Computed values

- ZrSi2 (space group #63), C49 (axes c < a < b), (010)-plane shear along [001], relaxed shear with all other stresses zero: PBEsol shear stress (true) at 19.2% applied shear strain 15.1 GPa, shear stress (true) at 21% applied shear strain 13.7 GPa
- alpha-Al2O3 (space group #167), Ge–N complex (Ge_{Al}–N_{O}), charge -1, spin 1/2, about C1 symmetry, nucleus: O with 3 Al at 1.82 to 1.95 Å and 1 Ge at 2.21 Å, 2.21 Å from the atom with the most spin: HSE06 (remark: this charge is never the stable one) spin-up minus spin-down p occupation in the atom's PAW sphere 0.040 electrons
- bilayer of GaSe-type GaInSe2 (Se-Ga-In-Se from the bottom) in AbbA CaaC stacking, stacking sequence read from the bottom up, capital letters denote anions: rev-vdW-DF2 (remark: not checked against measurements) computed VBM–CBM gap 0.93 eV
- hydroxylated α-cristobalite SiO2(101) (single silanols, 4.9 OH/nm²), band of the rock of CH3 bonded to Si (the highest in wavenumber of 3 such; 3 modes per cell) at the reacting site before the step O-SiMe3* + AlMe3 → O-AlMe2* + SiMe4 (earlier: SiMe3(NMe2) binds at O-H and loses NMe2 as HNMe2), A_cell = 1.6 nm²: PBEsol (remark: such values missed their lab check in r2SCAN+rVV10) intensity-weighted band centre (harmonic) 830 1/cm